Calculated properties

[r2SCAN+rVV10] β-Si3N4(0001) (NH2: 6.0 nm⁻², NH: 6.0 nm⁻²), band of the symmetric N-H stretch of weakly hydrogen-bonded NH2 bonded to Hf and Si (one mode per cell) at the reacting site after the step N-H* + HfCl4 → N-HfCl3* + HCl, cell area 1.5 nm² (remark: such values missed their lab check in r2SCAN+rVV10; the product may have lower forms; rough for a hydrogen-bonded group): anharmonic wavenumber (Morse estimate) = 3295 cm-1
[r2SCAN+rVV10] SiO2(101) (α-cristobalite, 4.9 single silanols/nm²), band of the O-H stretch of weakly hydrogen-bonded OH bonded to Si (the higher in wavenumber of 2 such; 2 modes per cell) at the reacting site before the step Hf-O-H* + ZrCl4 → Hf-O-ZrCl3* + HCl (earlier: HfCl4 binds at O-H and loses Cl as HCl, then H2O replaces the grafted group's Cl with OH, releasing HCl (three times)), cell area 1.6 nm² (remark: such values missed their lab check in r2SCAN+rVV10; rough for a hydrogen-bonded group): anharmonic wavenumber (Morse estimate) = 3571 cm-1
[r2SCAN+rVV10] AlN(10-10) with all Al on-top sites singly occupied by OH and all N on-top sites by H, band of the O-H stretch of weakly hydrogen-bonded OH bonded to Al (one mode per cell) at the reacting site after the step O-H* + Hf(NMe2)4 → O-Hf(NMe2)3* + HNMe2, cell area 0.9 nm² (remark: noisy force constants; the product may have lower forms; rough for a hydrogen-bonded group): anharmonic wavenumber (Morse estimate) = 3612 cm-1